We ran HSE06+SOC on hole carriers in Rb2TeI6 (space group Fm-3m) and found that its absolute Seebeck coefficient S(T = 900 K) at doping level N = 1e+18 cm⁻³ is 740 μV K⁻¹, its absolute Seebeck coefficient S(T = 900 K) at doping level N = 1e+19 cm⁻³ is 544 μV K⁻¹, its absolute Seebeck coefficient S(T = 900 K) at doping level N = 1e+20 cm⁻³ is 345 μV K⁻¹ and its absolute Seebeck coefficient S(T = 900 K) at doping level N = 1e+21 cm⁻³ is 147 μV K⁻¹.